a-SiO₂ surface at a coverage of 4.1 OH/nm², band of the C-H stretch of CH bonded to two C and Hf (5 modes per cell) at the reacting site after the step O-H* + (O)2Hf(C5H5)(NMe2)* → (O)3Hf(C5H5)* + HNMe2 (earlier: HfCp(NMe2)3 binds at O-H and loses NMe2 as HNMe2, then the grafted group loses NMe2 as HNMe2 to another O-H), simulation cell of 1.5 nm² | rev-vdW-DF2 (remark: such values missed their lab check in r2SCAN+rVV10; one small patch, and a learned potential made the glass; the product may have lower forms) | intensity-weighted band centre (harmonic) 3147 1/cm